[r2SCAN] KNiCr4S8 [C2/m]: theoretical band-gap energy = 0.00 eV